gaseous tBu-dad⁻ (doublet, anion of: 1,4-di-tert-butyl-1,4-diazabutadiene) was studied in ωB97X-D3(BJ), where its maximum Hirshfeld α − β electron population of any one CH3 group equals 0.02, its Hirshfeld spin population on each C atom that bears no H equals 0.02, its unpaired spin population on each nitrogen from Hirshfeld analysis equals 0.30 and its ρ_spin per CH group (Hirshfeld) equals 0.14. gaseous EtCOMe⁺ (doublet, cation of: 2-butanone) was studied in ωB97X-D3(BJ), where its maximum Hirshfeld α − β electron population of any one CH3 group equals 0.10, its Hirshfeld ρs(CH2 group) equals 0.13, its Hirshfeld spin on the C not bound to H equals 0.07 and its Hirshfeld atomic spin population of oxygen equals 0.67.